First-principles data

Ta₃WCu₄Al₄ [Cm] was studied in PET-OMat-S (machine-learned potential), where its B_0 equals 169 GPa.
Sn₂As₂Te₅ [P3̄m1] was studied in rVV10, where its B_0 equals 40 GPa.